{"compound": "CaP2Pd4Si2Y", "space_group": "Pmn2_1, #31", "system": "SL with (m, n) = (2, 2)", "method": "r²SCAN", "average bond length from Y to its 16 closest atoms [angstrom]": 3.165}